Calculated properties

According to optB88-vdW, Ru2Al3 [I4/mmm] has a density of states within about 0.4 eV of the Fermi level of 0.322 states/eV per atom. At the DFT (LDA) level, silicon incorporated on the indium sublattice (site 2 of 2) in KInBr3 [P-3] (1 in 8) (remark: doubtful: it includes the strain energy of another functional's geometry) shows a substitution energy of 2.01 eV. According to DFT (r2SCAN), Al substituting for Ni in NbNi2Si2 [I4/mmm] (1 in 10) has a lattice constant a of 3.578 Å, a lattice constant c of 10.10 Å, a mean distance from the doped site to its 4 nearest neighbours of 2.407 Å and a change in volume per atom of 1.362 %. According to HISS, a (010)-oriented surface of CdHg2Zn2Se5 [Imm2] (8.3 Å film) has an electron affinity of 4.24 eV. At the hybrid DFT (HSE06) level, silver incorporated on the palladium sublattice in CaPd2Zn2 [P4/mbm] (1 in 12) shows a density of states within about 0.4 eV of the Fermi level of 0.293 states/eV per atom. According to DFT (PBEsol), Ba8Sr3CaN4Bi4 [I4/mmm] has a volume of 30.8 Å³/atom. According to DFT (r2SCAN), a (100)-oriented surface of barite (barium sulfate) (8.8 Å film) has a computed band gap of 5.52 eV. According to DFT (PBEsol), a neutral Pd vacancy (site 2 of 5) in NbPd14Au [P4/mmm] (32-atom cell) has a density of states within about 0.4 eV of the Fermi level of 1.125 states/eV per atom. According to r2SCAN+rVV10, a neutral missing silicon atom (14-fold site) in ZrTiGeSi3 [C2221] (36-atom cell) has a density of states within about 0.4 eV of the Fermi level of 0.420 states/eV per atom. At the MACE-MPA-0 (machine-learned potential) level, Ag2Cu3 [R-3m] shows a volume of 14.6 Å³/atom. At the MS-PBEl level, a (110) film of TiV2 (about 9 Å thick, with Sc for the outermost Ti) shows a density of states within about 0.2 eV of the Fermi level of 1.512 states/eV per atom. At the DFT (LDA) level, the (110) surface of Sc5NiAg4 [P4/mmm] (6.9 Å film) (remark: doubtful: it includes the strain energy of another functional's geometry) shows a surface energy of 1.49 J/m2.